First-principles data

Mg2Zn3O5 [I-4m2], -3% biaxial strain in the (001) plane, other dimensions held
functional: r²SCAN
total energy per atom referenced to zero strain: 21.97 meV per atom
mean in-plane normal stress in the tension-positive convention: -10.29 GPa